First-principles data

Br2Sc (space group Fm-3m, cubic) was studied in PBEsol, where its V/N equals 24.7 Å³/atom.